First-principles data

With r2SCAN meta-GGA, we obtain for Ca3 N2 (C2/m) (evaluated at temperature T = 300 K) a frequency below which heat is carried (50%) of 81 cm-1 and a frequency below which heat is carried (90%) of 255 cm-1.
With r2SCAN+rVV10, we obtain for N1 Sb1 Sr3 (P6₃/mmc) (evaluated at temperature T = 600 K) a frequency below which heat is carried (50%) of 58 cm-1 and a frequency below which heat is carried (90%) of 340 cm-1.
With r2SCAN meta-GGA, we obtain for Ruddlesden–Popper Li₂SrTa₂O₇ (Cmcm) (evaluated at temperature T = 300 K) a frequency below which heat is carried (50%) of 76 cm-1 and a frequency below which heat is carried (90%) of 304 cm-1.
With r2SCAN+rVV10, we obtain for B1 Se1 (R3̄m) (evaluated at temperature T = 300 K) a frequency below which heat is carried (50%) of 112 cm-1 and a frequency below which heat is carried (90%) of 196 cm-1.
Calculations on MnRuO4 (I41md) (at 600 K) with r2SCAN+U yield a frequency below which heat is carried (50%) of 107 cm-1 and a frequency below which heat is carried (90%) of 238 cm-1.
Calculations on F1 N1 Zr1 (P2₁/c) (evaluated at temperature T = 600 K) with r2SCAN meta-GGA yield a frequency below which heat is carried (50%) of 117 cm-1 and a frequency below which heat is carried (90%) of 578 cm-1.
With r2SCAN meta-GGA, we obtain for C54 TiSi2 (Fddd) (at 600 K) a frequency below which heat is carried (50%) of 155 cm-1 and a frequency below which heat is carried (90%) of 292 cm-1.
Calculations on Be1 N4 Si2 Zn1 (I4̄) (evaluated at temperature T = 600 K) with r2SCAN meta-GGA yield a frequency below which heat is carried (50%) of 109 cm-1 and a frequency below which heat is carried (90%) of 406 cm-1.
With r2SCAN meta-GGA, we obtain for CsGdP4O12 (P21/c) (at 300 K) a frequency below which heat is carried (50%) of 37 cm-1 and a frequency below which heat is carried (90%) of 336 cm-1.
Calculations on As1 In1 S3 (Pnma) (evaluated at temperature T = 300 K) with r2SCAN+rVV10 yield a frequency below which heat is carried (50%) of 39 cm-1 and a frequency below which heat is carried (90%) of 117 cm-1.
With r2SCAN meta-GGA, we obtain for ScSe2 (C2/m) (at 300 K) a frequency below which heat is carried (50%) of 51 cm-1 and a frequency below which heat is carried (90%) of 140 cm-1.
With r2SCAN meta-GGA, we obtain for Ba2 Bi2 O7 (Imma) (evaluated at temperature T = 300 K) a frequency below which heat is carried (50%) of 40 cm-1 and a frequency below which heat is carried (90%) of 148 cm-1.
Calculations on Al1 Cs3 Te3 (P2₁/c) (evaluated at temperature T = 300 K) with r2SCAN+rVV10 yield a frequency below which heat is carried (50%) of 16 cm-1 and a frequency below which heat is carried (90%) of 66 cm-1.
With r2SCAN+U, we obtain for trirutile Fe₂TeO₆ (evaluated at temperature T = 600 K) a frequency below which heat is carried (50%) of 89 cm-1 and a frequency below which heat is carried (90%) of 227 cm-1.
With r2SCAN meta-GGA, we obtain for N2 Sr1 Zn2 (P3̄m1) (evaluated at temperature T = 600 K) a frequency below which heat is carried (50%) of 85 cm-1 and a frequency below which heat is carried (90%) of 178 cm-1.
Calculations on Dy3 Ga1 Ni1 S7 (P6₃) (evaluated at temperature T = 300 K) with r2SCAN meta-GGA yield a frequency below which heat is carried (50%) of 35 cm-1 and a frequency below which heat is carried (90%) of 85 cm-1.